compound & space group & method & mean atomic volume [Å³/atom] \\
\hline
orthorhombic RbSnBi & Cmc2$_{1}$, no. 36 & DFT (PBEsol) & 39.9 \\